First-principles data

RPBE//rev-vdW-DF2 predicts that the reaction MoH2Cp2* → MoH2(cyclo[CCHCHCHCH])(Cp)* + H* on Si-terminated tetragonal MoSi2(112) precovered with 4.8 I per nm² (surface cell area 1.65 nm²) (remark: the surface itself rearranges; the layer rearranges into a higher form than its reference, and a lower one may exist) has an energy of the transition state less that on the clean surface, both relative to the gas of 1.57 eV.
r2SCAN+rVV10 gives the band of the Si-H stretch of SiH bonded to three Si (one mode per cell) at the reacting site before the step Cl* + H* → HCl(g) (at neighbouring atoms of two dimers in one row (Si-Cl and Si-H)) on otherwise clean Si0.75Ge0.25(001)-2×1 (cell area 2.4 nm²) a harmonic wavenumber of 2178 cm-1, an anharmonic wavenumber (Morse estimate) of 2099 cm-1 and a harmonic wavenumber with D in place of H of 1567 cm-1.
PBEsol on r2SCAN geometries predicts that an extra Zr atom in amorphous TaB2 (relaxed from the largest voids, mean over sites) (remark: the same calculation in r2SCAN missed its lab check; a learned potential made the glass; single hops understate the barrier to diffusion) has a barrier of the easiest single hop of 3.12 eV and a solution energy at the easiest hop's saddle (against bulk Zr) of 2.50 eV.
r2SCAN+rVV10 predicts that a shorted capacitor of tetragonal (P4mm) PbZr0.5Ti0.5O3 (001) between Ni-ended NiAl(001) electrodes (16 cation planes thick, ending in (Zr,Ti)O2 below and PbO above, ordered alloy, CsCl-type NiAl strained to fit the film, abrupt single-domain model, polarized toward the top interface, at the interface that the polarization points away from) (remark: not checked against measurements) has an areal density of contacts from the film's O to the electrode's Ni of 12.6 per nm², a shortest length of contacts from the film's O to the electrode's Ni of 1.87 Å, a mean length of contacts from the film's O to the electrode's Ni of 1.87 Å, an areal density of contacts from the film's Zr to the electrode's Ni of 12.6 per nm², a shortest length of contacts from the film's Zr to the electrode's Ni of 2.95 Å and a mean length of contacts from the film's Zr to the electrode's Ni of 2.98 Å.
r2SCAN+rVV10 predicts that the ligand transfer F* + AlCl3 → Cl* + AlFCl2, which hands Cl to a top Si atom (originally bonded to 3 O and 1 F) on non-crystalline SiO2 with 4.1 F atoms per square nanometre (1.45 nm² surface cell) (remark: one patch of a glass that a learned potential made; the surface is metastable, as it has a lower form) has a zero-point correction to the activation barrier (from the adsorbed state) of -0.01 eV, a zero-point correction to the transition-state energy (relative to the separated reactants) of 0.01 eV, a zero-point correction to the adsorption energy before reaction of 0.02 eV and a zero-point correction to the reaction energy (from the separated reactants to the separated products) of -0.01 eV.
binary-encounter-Bethe (BEB) theory on G0W0 levels//ωB97X-D3(BJ) gives gaseous BH2(NHtBu) (name: (tert-butylamino)borane) (remark: not checked against measurements) an electron energy at the peak of the ionization cross section of 74 eV.
GGA-PBEsol predicts that the tetragonal (P42/nmc) phase of Hf0.5Zr0.5O2 doped with Gd on 12.5% of cation sites, with 3.12% of the O sites vacant for charge compensation (-2% biaxial strain relative to the polar phase's (111) plane, lowest-energy orientation for this phase, one Hf14Zr14Gd4O62 SQS cell) (remark: the same calculation in r2SCAN+rVV10 missed its lab check; the tetragonal cell is distorted, and is tetragonal only on average; nearer to cubic than to tetragonal) has an energy relative to the polar Pca21 film of -36.0 meV per formula unit.
r2SCAN meta-GGA gives hexagonal AlN(0001) (P6_3mc) (19.9 Å wurtzite slab, stepped cleavage, 6.21 × 6.21 Å periodic cell, inter-vector angle 60°, outermost N of one of the two surfaces) (remark: may depend on the slab's thickness) a Bader charge of -2.35 e and a shortest N-Al distance of 1.786 Å.